optB86b-vdW gives RuRhAl₂ (space group P4/mmm, no. 123) an energy of mixing from RhAl and RuAl in the Pm-3m structure of -42.48 meV/atom.